DFT results

compound & space group & case & theory & mean outward NN displacement Δr around the defect [Å] & max. displacement of host atoms [Å] \\
\hline
Cd1 Ge1 O5 Sn1 & C2/c, no. 15 & neutral vacancy on the tin sublattice, supercell of 32 atoms & r2SCAN & 0.173 & 0.714 \\
InGa5Sb6 & P3m1 & neutral Sb vacancy (site 1 of 6), 36-atom cell & r2SCAN & -0.403 & 0.501 \\
Ta2CrS6 & C2/m & neutral Ta vacancy, 36-atom cell & rVV10 & 0.016 & 0.304 \\
Bi1 In1 Sb2 Te6 & P1, no. 1 & neutral vacancy on the antimony sublattice (site 2 of 2), supercell of 30 atoms & r2SCAN+D3(BJ) & -0.017 & 0.190 \\
La2Pt4AuSn3 & P-4m2 & neutral Pt vacancy (site 1 of 3), 30-atom cell & PBEsol & -0.354 & 0.361 \\
Ag1 In4 Ni1 & P4/mmm, no. 123 & neutral vacancy on the nickel sublattice, supercell of 24 atoms & r2SCAN & 0.000 & 0.008 \\
C2 Sb1 Sc4 Sn1 & P-6m2, no. 187 & neutral vacancy on the scandium sublattice (site 1 of 2), supercell of 32 atoms & r2SCAN & 0.161 & 0.162 \\
Ce1 Ga2 & P6/mmm, no. 191 & neutral vacancy on the gallium sublattice, supercell of 24 atoms & PBEsol & -0.149 & 0.149 \\
Al4 Ir5 Mo1 & P4/mmm, no. 123 & neutral aluminum-on-molybdenum antisite defect, supercell of 40 atoms & r2SCAN & -0.004 & 0.033 \\
Ta1 V1 W4 & P4/mmm, no. 123 & neutral tantalum-on-tungsten antisite defect (next to 4 Ta, 1 V and 9 W), supercell of 24 atoms & r2SCAN & 0.011 & 0.021 \\
Pt1 Sc1 Zn1 & Cmcm, no. 63 & neutral scandium-on-zinc antisite defect, supercell of 36 atoms & r2SCAN & 0.057 & 0.126 \\
Ni1 Pt1 Si8 Ti6 & Pm, no. 6 & neutral vacancy on the titanium sublattice (site 2 of 6), supercell of 32 atoms & PBEsol & -0.085 & 0.200 \\
FePt6Pd & P4/mmm & neutral Pd-on-Fe antisite, 32-atom cell & r2SCAN & 0.036 & 0.044 \\
Ag1 Cl6 Pd1 Tl2 & Fm-3m, no. 225 & neutral vacancy on the thallium sublattice, supercell of 40 atoms & r2SCAN & 0.088 & 0.094 \\
Cu2 Rh1 Zn5 & C2/m, no. 12 & neutral rhodium-on-zinc antisite defect (next to 4 Cu, 2 Rh and 6 Zn), supercell of 32 atoms & r2SCAN & 0.007 & 0.160 \\
As5 Ga1 In7 Sb3 & Pm, no. 6 & neutral arsenic-on-antimony antisite defect (site 2 of 3), supercell of 32 atoms & r2SCAN & -0.138 & 0.169 \\